First-principles data

compound	symmetry	method	mean spins with what they induce (Ni) [μB]
MgNiTi₂O₆	R3	r²SCAN+U	2